Zr7W6O30 (P3) by vdW-DF3-opt1 => density of states within about 0.4 eV of the Fermi level 0.213 states/eV per atom
In1 Pt2 U2 (P4/mbm, tetragonal) by HSE06 hybrid DFT (remark: not the ground state) => net magnetic moment 0.92 μB/atom